Compound	Case	Functional	Remark	Result
reaction SiH2CH3* → SiHCH3* + H* on Ru/Si-terminated CsCl-type RuSi(110)	-	rev-vdW-DF2	not checked against measurements	energy of reaction with all species adsorbed separately 0.23 eV
bare Al(111)	surface Al atom (bonded to 3 Al, and to 2 O of the adsorbate; 0.9 Å above the adsorbate-free surface's top heavy atom) beside the adsorbed product of the step MoO2Cl2 → MoOCl2* + O*, coverage 0.91 per nm²	r2SCAN on r2SCAN+rVV10 geometries	the product may have lower forms	Al Bader charge (ground state) 1.49 e; QTAIM charge of Al in the presence of the core hole, including the hole's charge 0.89 e
sinoite (Si2N2O)	V_Si, net spin 0 μB at charge 0 and 1 μB at charge -1, in a metastable form at charge -1	DD-r2SCAN	one charge is never the lowest (negative U); such barriers missed their lab check, and real ones can be far lower	electron capture barrier Eb (classical, CCD, initial charge state q = 0) 1.93 eV; Marcus activation energy for electron capture by the defect in charge state 0 1.69 eV; ΔEb for hole capture, q = -1 (classical, from potential energy curves along the configuration coordinate) 1.75 eV; Marcus activation energy for hole capture by the defect in charge state -1 1.37 eV
non-crystalline InGaZnO4	In atom (bonded to 5 O; 2.85 Å from the defect) at interstitial H (charge -1; as a hydroxyl; nearest metals Zn at 2.4 Å, Zn at 2.6 Å, In at 2.8 Å, In at 2.8 Å and In at 2.9 Å)	r2SCAN	such values missed their lab check, which had only other elements; a learned potential made the glass; it may ionize in a larger cell; metals trap two of the electrons, and in HSE06 such forms are almost never as stable as charge +1	¹¹⁵In C_Q -277 MHz; electric field gradient asymmetry parameter 0.81